Simulation summary

PdErAsP (P4/nmm, no. 129) was studied in PBEsol, where its net magnetic moment μ equals 0.6 μ_B/atom. The point defect Zn<sub>Ag</sub> in InCd<sub>2</sub>AgSe<sub>4</sub> (I-42m, no. 121) (1 in 4) was studied in PET-MAD-S 1.6 (machine-learned potential), where its substitution energy equals -0.7 eV.